First-principles data

According to r2SCAN, MgAg2GeTe4 (P1) (remark: doubtful: the gap is so narrow that the bands may be inverted) has an electron effective mass of 0.08 electron masses. At the rVV10 level, C₁₂H₁₂N₂O₂ (P1̄) (3 GPa) shows an electron effective mass of 1.85 electron masses. According to HSE06+D3, C₁₄H₁₂N₂S₄ (P1̄) (2 GPa) (remark: doubtful) has an electron effective mass of 1.80 electron masses. According to rev-vdW-DF2, HfS2 (P42/nmc) has an electron effective mass of 0.46 electron masses.